Relaxed structures from a DFT study of interstitial O near the interface of Al2O3 on Ga-terminated GaAs(001)

They can include metastable forms and reference structures, such as a clean host or a free molecule. Learned potentials proposed many of the starting structures, and made any amorphous part.

A periodic cell (Al56As48Ga56H2O96, charge -1, net moment 1 μB), relaxed in HSE06:
258
Lattice="11.3358 0 0 0 11.3358 0 -0.0466 0.1965 31.2178" pbc="T T T"
Ga 8.147 2.908 0.112
Ga 8.6 8.633 0.154
Ga 2.618 8.832 0.192
Ga 5.593 5.404 0.332
Ga 0.108 11.23 0.268
Ga 5.312 0.51 0.434
Ga 2.934 3.013 0.829
As 9.824 4.335 1.386
As 6.96 7.243 1.43
As 1.309 7.167 1.479
As 9.881 10.041 1.727
As 4.125 10.109 1.669
As 1.341 1.459 1.772
As 7.008 1.563 1.799
As 4.354 4.402 2.11
Ga 8.43 5.79 2.851
Ga 11.23 3.017 2.963
Ga 11.314 8.558 3.021
Ga 5.63 8.653 2.961
Ga 8.469 0.106 3.117
Ga 2.7 5.89 3.067
Ga 2.775 0.113 3.186
Ga 5.754 2.933 3.368
As 9.846 7.151 4.413
As 9.869 1.595 4.477
As 1.329 4.382 4.46
As 4.193 7.279 4.457
As 1.348 9.992 4.519
As 7.02 10.016 4.489
As 4.205 1.512 4.612
As 7.168 4.465 4.559
Ga 11.278 0.132 5.875
Ga 2.751 2.977 5.921
Ga 5.614 5.836 5.87
Ga 11.257 5.783 5.886
Ga 2.798 8.639 5.934
Ga 8.458 8.58 5.865
Ga 5.635 0.084 5.966
Ga 8.508 2.986 5.953
As 1.355 1.523 7.338
As 7.061 1.549 7.335
As 4.213 4.397 7.301
As 1.363 7.199 7.317
As 7.032 7.205 7.337
As 9.873 10.027 7.289
As 9.901 4.376 7.381
As 4.208 10.024 7.381
Ga 8.479 0.109 8.727
Ga 5.617 2.967 8.737
Ga 2.798 5.798 8.733
Ga 11.293 8.632 8.741
Ga 2.78 0.113 8.773
Ga 11.289 2.931 8.778
Ga 8.441 5.777 8.763
Ga 5.63 8.612 8.782
As 1.394 4.359 10.132
As 4.22 1.532 10.158
As 9.876 1.496 10.194
As 7.035 4.352 10.196
As 4.195 7.207 10.191
As 9.865 7.209 10.151
As 1.375 10.023 10.208
As 7.074 10.043 10.153
Ga 11.313 5.785 11.528
Ga 5.66 0.116 11.571
Ga 11.305 0.109 11.65
Ga 2.774 2.934 11.56
Ga 8.426 2.883 11.622
Ga 5.624 5.804 11.611
Ga 8.462 8.623 11.595
Ga 2.789 8.606 11.669
As 9.925 4.326 12.907
As 4.171 4.356 12.942
As 1.401 1.547 13.04
As 1.343 7.135 13.032
As 7.018 7.262 13.02
As 9.9 9.983 13.044
As 4.282 10.053 13.006
As 7.017 1.473 13.089
Ga 8.516 5.768 14.248
Ga 2.914 0.164 14.433
Ga 5.505 2.956 14.409
Ga 11.31 3.006 14.446
Ga 2.795 5.715 14.45
Ga -0.021 8.577 14.509
Ga 8.454 11.321 14.496
Ga 5.577 8.631 14.568
As 7.01 4.455 15.568
As 9.902 1.496 15.779
As 9.852 7.04 15.839
As 4.028 7.237 15.843
As 1.607 9.952 15.76
As 4.14 1.644 15.976
As 1.389 4.323 15.968
As 7.106 9.957 16.07
Ga 8.244 2.895 16.897
Ga 0.25 0.186 16.98
Ga 5.622 5.859 17.035
Ga 5.841 0.401 17.232
Ga 0.184 5.971 17.372
Ga 8.206 8.02 17.367
Ga 2.408 2.705 17.63
Ga 2.608 8.643 17.778
O 7.029 1.769 17.861
O 6.651 7.181 17.946
O 0.902 7.692 17.91
H 4.998 4.8 17.985
O 1.31 1.221 18.177
O 8.732 3.682 18.448
O 11.199 10.384 18.402
O 4.291 8.38 18.61
O 4.801 11.259 18.674
Al 11.096 8.694 18.846
O 11.259 5.063 18.945
O 9.424 7.998 18.854
O 2.884 3.856 18.98
O 2.353 9.996 19.22
Al 7.542 2.405 19.504
Al 5.794 7.596 19.575
Al 1.106 11.284 19.582
Al 10.035 3.833 19.7
Al 4.096 9.738 19.795
O 6.378 3.753 20.048
Al 5.208 0.79 20.122
Al 4.344 4.026 20.148
Al 1.346 4.748 20.216
O 4.859 6.019 20.241
O 6.92 0.744 20.303
O 9.128 2.264 20.291
O 1.806 6.605 20.326
O 6.098 9.309 20.326
O 0.342 3.142 20.352
O 7.33 6.862 20.375
Al 8.858 7.675 20.583
O 0.002 8.62 20.597
O 4.337 2.214 20.721
O 10.862 11.292 20.716
Al 7.253 5.148 20.797
O 9.042 4.849 20.857
O 1.832 0.874 21.012
Al 3.401 6.69 21.056
O 3.903 8.412 21.121
O 8.741 9.357 21.085
Al 7.32 10.469 21.204
O 4.286 10.998 21.155
O 2.981 4.621 21.269
Al 9.706 1.101 21.378
Al 0.485 7.051 21.477
Al 10.411 9.816 21.589
Al 0.871 2.195 21.709
O 0.3 5.23 21.724
Al 3.366 1.14 21.822
O 9.915 7.063 21.936
O 8.54 0.2 22.252
Al 4.976 9.195 22.345
Al 9.957 5.215 22.422
O 6.771 5.161 22.494
O 10.734 1.824 22.622
O 6.482 10.245 22.838
O 2.115 2.741 22.855
O 3.443 6.535 22.895
O 6.015 7.818 22.998
Al 2.892 4.505 23.068
O 0.959 7.635 23.088
O 6.645 2.037 23.201
Al 5.354 6.135 23.231
O 8.983 3.796 23.285
O 10.81 9.814 23.263
O 3.955 0.735 23.419
O 4.606 4.338 23.43
Al 7.199 3.719 23.464
O 3.654 9.327 23.61
Al 7.68 0.324 23.824
Al 10.541 7.592 23.901
Al 2.548 7.848 23.903
Al 9.844 2.452 24.027
Al 7.196 8.856 24.046
O 10.495 5.795 24.065
Al 5.302 1.534 24.204
O 1.475 0.658 24.343
O 8.808 8.038 24.284
Al 0.341 10.635 24.536
Al 3.019 10.841 24.474
Al 1.547 2.609 24.671
O 2.114 4.424 24.688
O 8.155 10.25 24.817
O 8.741 1.42 24.863
O 11.161 3.109 24.936
O 5.139 6.204 24.959
O 1.736 9.623 25.039
O 6.715 4.092 25.097
O 6.369 0.512 25.213
Al 4.915 4.374 25.225
O 4.528 2.585 25.33
Al 10.76 4.804 25.475
O 6.039 8.914 25.52
O 2.275 7.112 25.587
O 10.976 8.187 25.58
Al 9.397 9.23 25.623
O 10.562 10.703 25.887
O 3.964 11.345 25.922
Al 5.775 7.265 26.156
O 7.35 6.511 26.35
Al 1.27 8.418 26.279
Al 5.636 10.466 26.323
Al 7.777 1.099 26.448
O 2.01 2.271 26.415
Al 2.271 5.407 26.383
Al 3.69 1.696 26.546
O 9.342 4.82 26.489
Al 7.551 4.51 26.61
O 3.9 4.677 26.621
O 0.532 5.142 26.797
O 7.815 2.721 27.103
O 8.788 8.912 27.285
O 4.657 7.206 27.512
Al 8.318 7.206 27.576
Al 10.537 11.08 27.588
O 6.645 11.433 27.614
O 9.034 0.612 27.837
Al 0.862 2.273 27.808
O 6.225 4.755 27.827
O 2.095 9.013 27.76
O 4.822 9.801 27.816
O 0.722 0.532 28.052
O 4.399 1.679 28.14
O 10.669 3.031 28.077
Al 10.335 5.117 28.128
Al 4.505 5.499 28.147
O 9.991 6.91 28.107
Al 3.759 8.484 28.343
O 2.651 5.621 28.356
Al 8.958 2.715 28.459
O 11.063 9.705 28.544
Al 4.91 11.307 28.691
Al 9.79 8.563 28.933
Al 1.487 10.367 28.896
O 8.729 4.453 28.963
O 1.943 2.889 29.08
O 7.545 7 29.113
Al 7.738 11.445 29.214
Al 7.057 5.327 29.316
O 3.085 11.312 29.269
Al 3.211 1.736 29.465
Al 1.761 4.705 29.531
O 0.089 5.29 29.626
O 5.133 5.684 29.814
O 8.512 9.895 29.817
O 8.27 1.848 29.9
O 3.517 8.435 30.033
O 6.033 11.44 30.064
H 10.731 0.937 30.372
O 9.98 7.828 30.628
O 1.233 10.178 30.7
O 3.997 2.011 31.003
O 7.004 4.527 30.956
Ga 10.908 6.253 31.136
O 2.238 4.614 31.159

A periodic cell (Al112As96Ga112H4O191), relaxed in HSE06:
515
Lattice="11.3358 11.3358 0 -11.3358 11.3358 0 -0.0466 0.1965 31.2178" pbc="T T T"
Ga -2.673 8.687 0.143
Ga -3.358 13.884 0.133
O 1.722 4.075 0.232
Ga 8.669 8.708 0.154
Ga -8.748 8.845 0.225
Ga 2.56 8.84 0.224
O 1.774 15.461 0.225
Ga -11.203 11.25 0.319
Ga 0.114 11.288 0.299
Ga 8.17 14.086 0.252
Ga -5.531 16.836 0.32
Ga 5.803 16.838 0.322
Ga -6.117 11.763 0.475
Ga 5.261 11.817 0.478
O -1.689 14.476 0.483
Ga 2.856 2.901 0.966
Ga 2.871 14.259 0.963
As -1.519 4.297 1.384
As 1.25 7.165 1.466
As -4.266 7.268 1.485
As 7.064 7.273 1.481
As -1.237 15.811 1.536
As 1.311 18.53 1.492
As -7.251 10.048 1.727
As -1.446 10.064 1.719
As 4.097 10.068 1.699
As 9.895 10.055 1.746
As 4.355 4.45 1.943
As -9.996 12.669 1.921
As 1.341 12.699 1.909
As -4.453 12.767 1.89
As 6.966 12.803 1.869
As 4.384 15.778 1.963
Ga -2.868 5.745 2.92
Ga -2.895 17.093 2.935
Ga -0.116 2.971 2.991
Ga 2.683 5.858 3.028
Ga -0.043 8.548 3.047
Ga -5.706 8.619 3.009
Ga 5.606 8.615 2.996
Ga 0.011 14.337 3.119
Ga 2.735 17.203 3.051
Ga -0.026 19.881 3.064
Ga -2.876 11.401 3.17
Ga 8.449 11.385 3.195
Ga -8.553 11.358 3.315
Ga 2.787 11.37 3.288
Ga -5.67 14.315 3.333
Ga 5.713 14.302 3.339
As 1.328 4.358 4.447
As -1.482 7.135 4.445
As -1.489 1.566 4.508
As -7.144 7.247 4.479
As 4.16 7.235 4.455
As -4.316 9.982 4.53
As 7.005 9.958 4.531
As -1.482 12.921 4.502
As 1.421 15.729 4.537
As -1.472 18.462 4.453
As -4.189 4.437 4.574
As 1.326 9.938 4.575
As 4.216 12.848 4.622
As -7.138 12.854 4.633
As -4.212 15.766 4.568
As 1.327 21.266 4.602
Ga -0.077 0.108 5.922
Ga 2.729 2.961 5.948
Ga -5.724 5.811 5.908
Ga -0.063 5.759 5.908
Ga 5.586 5.811 5.894
Ga -2.882 8.548 5.913
Ga 8.454 8.54 5.915
Ga -0.072 11.448 5.91
Ga -0.051 17.105 5.935
Ga -2.854 2.955 5.984
Ga -8.537 8.587 5.992
Ga 2.787 8.588 5.975
Ga -5.699 11.422 5.989
Ga 5.637 11.412 5.989
Ga -2.857 14.298 5.979
Ga 2.793 14.288 5.991
As 4.19 4.376 7.327
As -1.474 10.009 7.32
As 9.856 10.002 7.327
As 1.338 1.509 7.363
As -1.446 4.358 7.384
As -4.313 7.184 7.369
As 1.354 7.165 7.356
As 7.011 7.174 7.359
As -7.133 10.018 7.392
As 4.196 10.01 7.386
As 1.349 12.842 7.359
As -4.286 12.87 7.371
As 7.05 12.862 7.373
As -1.446 15.694 7.385
As 4.23 15.716 7.359
As 1.364 18.509 7.378
Ga -0.066 2.919 8.796
Ga -2.896 5.754 8.786
Ga 2.788 5.774 8.771
Ga -5.715 8.605 8.802
Ga -0.052 8.612 8.77
Ga 5.616 8.6 8.795
Ga -8.564 11.434 8.792
Ga -2.866 11.427 8.758
Ga 2.773 11.427 8.792
Ga 8.467 11.423 8.763
Ga -5.738 14.286 8.766
Ga -0.06 14.253 8.791
Ga 5.62 14.279 8.787
Ga -2.904 17.089 8.781
Ga 2.798 17.107 8.782
Ga -0.053 19.952 8.78
As 1.373 4.343 10.159
As -7.148 7.203 10.216
As -1.486 7.197 10.179
As 4.183 7.199 10.209
As -4.28 10.032 10.18
As 1.365 10.009 10.227
As 7.051 10.027 10.178
As -1.472 12.823 10.211
As 4.202 12.847 10.189
As 9.861 12.822 10.215
As -7.136 12.852 10.187
As -4.317 15.677 10.215
As 1.375 15.676 10.159
As 7.032 15.678 10.228
As -1.491 18.53 10.177
As 1.366 21.351 10.231
Ga -0.036 5.775 11.549
Ga -0.038 17.109 11.546
Ga 2.755 2.923 11.58
Ga -5.719 5.797 11.625
Ga 5.612 5.798 11.62
Ga -2.893 8.612 11.615
Ga 8.44 8.61 11.614
Ga -5.693 11.436 11.595
Ga 5.643 11.431 11.598
Ga -2.927 14.208 11.629
Ga 8.415 14.206 11.639
Ga 2.757 14.255 11.579
Ga -0.043 0.103 11.659
Ga 2.779 8.597 11.681
Ga -0.043 11.437 11.655
Ga 2.78 19.935 11.683
As -1.431 4.32 12.928
As -1.436 15.656 12.923
As 4.151 4.357 12.958
As 6.988 7.261 13.049
As -7.075 10.044 13.04
As 4.259 10.041 13.041
As 4.151 15.691 12.957
As 1.331 18.468 13.049
As 1.382 1.539 13.06
As 1.333 7.132 13.052
As -4.344 7.262 13.05
As -1.452 9.982 13.055
As -4.338 12.805 13.106
As 6.997 12.802 13.108
As 1.381 12.873 13.059
As -1.454 21.317 13.054
Ga -2.842 5.765 14.249
Ga -2.844 17.101 14.247
Ga -0.054 2.99 14.446
Ga -8.448 11.498 14.444
Ga 2.887 11.497 14.443
Ga -5.848 14.292 14.408
Ga -0.058 14.325 14.442
Ga 5.487 14.29 14.408
Ga 2.783 5.711 14.455
Ga -0.024 8.59 14.499
Ga -2.896 11.322 14.496
Ga 8.44 11.32 14.498
Ga 2.781 17.047 14.453
Ga -0.026 19.925 14.498
Ga -5.784 8.622 14.593
Ga 5.552 8.621 14.595
As -4.346 4.45 15.583
As -4.346 15.788 15.583
As -1.492 7.05 15.831
As -9.751 9.959 15.784
As 1.586 9.959 15.785
As -1.462 12.833 15.803
As 9.875 12.832 15.804
As -1.494 18.387 15.831
As 4.005 7.215 15.896
As 4.003 18.552 15.892
As 1.366 4.317 15.962
As -7.22 12.989 15.996
As 4.115 12.988 15.996
As 1.363 15.654 15.96
As -4.244 9.959 16.084
As 7.091 9.958 16.085
Ga -3.118 14.232 16.897
Ga 8.218 14.229 16.897
Ga -5.72 5.834 17.043
Ga 5.617 5.834 17.047
Ga -11.109 11.527 16.978
Ga 0.227 11.528 16.976
Ga -5.519 11.737 17.226
Ga 5.816 11.736 17.228
Ga 0.165 5.978 17.332
Ga -3.132 8.025 17.346
Ga 0.164 17.315 17.331
Ga -3.132 19.361 17.349
Ga 2.38 2.721 17.612
Ga 2.378 14.057 17.61
Ga 2.643 8.589 17.699
Ga 2.64 19.925 17.699
O 0.905 7.681 17.913
O -4.341 13.117 17.892
O 6.996 13.114 17.893
O 0.902 19.018 17.914
O -4.674 7.168 17.955
O 6.662 7.168 17.959
H -6.318 16.101 18.042
H 5.017 16.103 18.04
O -10.041 12.568 18.19
O 1.293 12.569 18.188
O -0.163 10.407 18.431
O -0.163 21.744 18.435
O -2.63 3.685 18.464
O -2.632 15.025 18.464
O -7.029 8.384 18.652
O 4.31 8.388 18.654
O -6.537 11.222 18.692
O 4.8 11.223 18.695
Al -0.234 8.702 18.812
Al -0.235 20.039 18.817
O -0.082 5.076 18.926
O -1.911 8.009 18.86
O -0.084 16.415 18.927
O -1.912 19.348 18.864
O 2.824 3.882 19.008
O 2.824 15.218 19.006
O -9.01 9.981 19.217
O 2.326 9.982 19.216
Al -5.524 7.613 19.545
Al 5.812 7.615 19.549
Al -3.791 13.774 19.502
Al 7.546 13.771 19.503
Al -10.214 11.287 19.556
Al 1.121 11.287 19.553
Al -1.309 3.872 19.686
Al -1.312 15.212 19.688
Al -7.307 9.745 19.792
Al 4.027 9.747 19.795
Al 1.378 4.747 20.129
Al -6.122 12.118 20.108
Al 5.214 12.119 20.112
O -4.954 15.114 20.082
O 6.383 15.111 20.08
Al -6.954 15.378 20.085
Al 4.38 15.378 20.085
Al 1.376 16.085 20.13
O 4.921 6.053 20.228
O 4.92 17.387 20.228
O -2.204 2.302 20.318
O 1.883 6.59 20.289
O -4.414 12.085 20.317
O 6.923 12.086 20.324
O -2.206 13.642 20.318
O 1.881 17.927 20.291
O 0.338 3.166 20.353
O -3.995 6.904 20.399
O -5.268 9.3 20.44
O 6.069 9.303 20.45
O 0.337 14.505 20.352
O -3.996 18.244 20.404
Al -2.456 7.684 20.577
O -0.022 8.591 20.587
Al -2.458 19.024 20.583
O -0.023 19.927 20.591
O -6.984 13.559 20.686
O 4.352 13.561 20.689
Al -4.11 5.195 20.808
O -0.437 11.275 20.776
O 10.899 11.275 20.783
Al -4.113 16.534 20.812
O -2.297 4.91 20.862
O -2.299 16.25 20.864
Al 3.467 6.689 21.046
O -9.48 12.217 21.001
O 1.855 12.218 20.999
Al 3.466 18.024 21.044
O -2.602 9.362 21.104
O 8.735 9.367 21.111
O -7.501 8.438 21.165
O 3.835 8.439 21.166
Al -4.007 10.495 21.2
Al 7.33 10.498 21.21
O -7.054 11.012 21.181
O 4.28 11.014 21.183
O 3.084 4.649 21.28
O 3.08 15.985 21.278
Al 0.572 7.068 21.408
Al -1.599 12.455 21.352
Al 9.737 12.455 21.357
Al 0.572 18.405 21.412
O 0.302 5.291 21.648
Al -0.937 9.794 21.586
O 0.298 16.629 21.65
Al -0.935 21.13 21.594
Al 0.895 2.201 21.669
Al 0.895 13.539 21.666
Al -7.946 12.514 21.814
Al 3.387 12.516 21.817
O -1.449 7.134 22.044
O -1.452 18.473 22.052
Al -6.312 9.263 22.247
Al 5.027 9.263 22.248
O -2.771 11.568 22.219
O 8.567 11.572 22.232
Al -1.348 5.261 22.389
Al -1.351 16.6 22.393
O -4.581 5.2 22.525
O -4.586 16.539 22.528
O -0.571 1.842 22.621
O -0.57 13.178 22.616
O 2.158 2.737 22.818
O -4.864 10.318 22.838
O 6.472 10.322 22.847
O 2.16 14.07 22.816
O 3.544 6.551 22.916
O 3.545 17.885 22.914
Al 2.978 4.476 23.034
O 1.052 7.678 23.013
O -5.298 7.866 23.035
O 6.039 7.867 23.042
Al 2.979 15.808 23.032
O 1.051 19.015 23.017
O -2.318 3.851 23.314
Al -5.948 6.18 23.323
Al 5.385 6.182 23.331
O -0.589 9.677 23.318
O -4.666 13.45 23.262
O 6.674 13.441 23.267
O -2.319 15.192 23.315
O -0.59 21.012 23.327
O -7.354 12.187 23.453
O 3.986 12.184 23.454
Al -4.11 15.132 23.514
Al 7.228 15.127 23.508
O -7.614 9.4 23.599
O 3.729 9.401 23.599
O -6.712 15.71 23.625
O 4.629 15.706 23.615
Al -3.68 11.673 23.745
Al -0.684 7.615 23.819
Al 2.646 7.921 23.791
Al 7.659 11.675 23.759
Al -0.685 18.953 23.825
Al 2.648 19.249 23.791
Al -1.501 2.453 23.999
O -0.705 5.82 24.019
Al -1.5 13.791 23.993
O -0.705 17.158 24.024
Al -4.199 8.855 24.087
Al 7.133 8.855 24.096
O -9.852 12.01 24.269
O 1.491 12.011 24.269
Al 5.335 12.947 24.274
Al -6.003 12.953 24.272
Al -8.262 10.891 24.445
Al 3.081 10.89 24.448
Al 0.384 10.654 24.458
Al 0.376 21.99 24.473
Al 1.531 2.562 24.604
O 2.019 4.434 24.554
O -3.093 10.183 24.566
O 8.241 10.182 24.574
Al 1.531 13.9 24.606
O 2.025 15.767 24.553
O -2.562 7.806 24.675
O -2.569 19.14 24.689
O -2.574 12.716 24.816
O 8.758 12.725 24.84
O -0.182 3.078 24.955
O 1.766 9.674 24.995
O -0.184 14.416 24.952
O 1.762 21.017 25.012
O -6.034 6.277 25.075
O 5.293 6.284 25.083
O -4.92 11.824 25.193
O 6.419 11.828 25.211
O 6.814 15.542 25.155
O -4.525 15.554 25.159
Al -0.466 4.799 25.389
Al -6.331 15.789 25.411
Al 5.006 15.785 25.4
Al -0.472 16.136 25.396
O 2.32 7.178 25.466
Al -1.852 9.374 25.49
O -6.66 13.98 25.515
O 4.673 13.977 25.51
O 2.319 18.51 25.466
Al -1.858 20.706 25.502
O -0.316 8.161 25.561
O -5.225 8.946 25.617
O 6.109 8.951 25.629
O -0.319 19.502 25.568
O -0.715 10.758 25.811
O -0.733 22.104 25.821
O -7.353 11.391 25.921
O 3.985 11.39 25.929
Al 2.24 5.457 26.006
Al 2.239 16.786 26.012
Al 1.331 8.46 26.22
Al 1.329 19.789 26.222
O -1.944 5.126 26.322
Al -5.48 7.326 26.335
Al 5.849 7.328 26.346
O -1.949 16.466 26.325
O 2.02 2.289 26.364
Al -5.699 10.516 26.355
Al 5.643 10.52 26.369
Al -3.538 12.461 26.393
Al 7.784 12.484 26.414
O 2.017 13.629 26.367
Al -2.371 7.093 26.491
Al -2.385 18.421 26.502
O 3.746 4.866 26.642
Al -7.639 13.055 26.59
Al 3.694 13.059 26.591
O 3.753 16.195 26.631
Al -3.732 4.568 26.71
O 0.623 5.225 26.727
Al -3.733 15.89 26.722
O 0.621 16.555 26.731
O -3.993 6.5 26.811
O -4.006 17.832 26.826
O -3.423 14.095 27.002
O 7.914 14.113 27.034
O -2.453 8.9 27.084
O -2.462 20.237 27.096
Al -0.793 11.072 27.536
Al 10.525 11.083 27.546
O -6.721 7.228 27.578
O 4.605 7.234 27.588
O -4.653 11.453 27.576
O 6.671 11.493 27.609
O 2.08 9.02 27.741
O -2.252 12.003 27.744
Al 0.851 2.293 27.758
O -6.54 9.828 27.82
O 4.823 9.84 27.845
O 9.063 12.015 27.795
Al 0.849 13.629 27.768
O -5.303 15.852 27.796
O 6.042 15.864 27.786
O 2.067 20.335 27.753
O -0.67 3.159 27.981
O -1.391 6.908 27.984
O -10.655 11.888 28.014
O 0.697 11.884 28.012
O -0.678 14.486 27.989
O -1.411 18.239 28.001
Al -0.936 5.168 28.08
Al -0.957 16.493 28.101
O -7.003 12.985 28.207
O 4.341 13.014 28.206
Al 4.498 16.869 28.244
Al 4.502 5.536 28.257
Al -2.33 2.655 28.418
Al -7.608 8.521 28.376
Al 3.735 8.543 28.383
Al -2.343 13.948 28.394
O -0.33 9.693 28.507
O -0.339 21.035 28.504
O -2.722 4.512 28.725
O -2.74 15.822 28.698
Al -1.679 8.538 28.75
Al -6.566 11.279 28.767
Al 4.828 11.319 28.761
Al -1.685 19.881 28.754
Al -9.936 10.342 28.911
Al 1.419 10.355 28.913
O 1.851 2.834 29.101
O 3.037 5.365 29.119
O 1.855 14.175 29.107
O 3.005 16.738 29.067
Al -3.7 11.392 29.167
Al 7.687 11.458 29.208
Al -4.396 4.858 29.275
O -8.35 11.286 29.283
O 3.021 11.294 29.281
Al -4.392 16.194 29.278
Al -8.218 13.049 29.518
Al 3.129 13.054 29.52
O 0.095 5.34 29.569
O 0.093 16.695 29.578
O -5.672 6.015 29.728
O 5.685 6.031 29.728
O -2.935 9.808 29.688
O 8.413 9.846 29.711
Al 1.707 4.569 29.778
O -3.18 13.09 29.76
Al 1.707 15.917 29.766
O 8.291 13.186 29.872
O -7.816 8.501 30.056
O 3.489 8.488 30.057
O -5.379 11.388 30.068
O 6.004 11.46 30.075
H -0.56 0.967 30.408
H -0.573 12.299 30.359
O -1.551 7.718 30.458
O -1.527 19.093 30.462
O 1.171 10.169 30.701
O 1.165 21.47 30.699
O -4.406 15.576 30.923
O 6.919 15.572 30.914
O -7.417 13.29 31.041
O 3.934 13.313 31.041
Ga -0.476 6.256 31.124
Ga -0.391 17.688 31.114
